formula; symmetry; case; theory; remark; result
diamond cubic Si; Fd-3m; N on Si's site, charge -1, C3v symmetry, local vibrational mode: the only one, 2-fold degenerate; RPBE at r²SCAN's lattice; -; harmonic frequency calculated in the 64-atom host supercell with one k-point 664 cm-1
amorphous SiO2 with 4.1 OH per nm²; -; "band of the Mo-Cl stretch of Cl bonded to Mo (mixed with the skeletal bend at Si bonded to four O; skeletal bend at Mo bonded to four Cl and two O; 2 modes per cell) at the reacting site before the step O-H* + O-MoCl4* → (O)2MoCl3* + HCl (earlier: MoCl5 binds at O-H and loses Cl as HCl), 1.5 nm² cell"; DFT-PBEsol; "such values missed their lab check in r2SCAN+rVV10; one small patch, and a learned potential made the glass; less sure, as it couples to atoms that were held"; intensity-weighted mean harmonic frequency 429 cm-1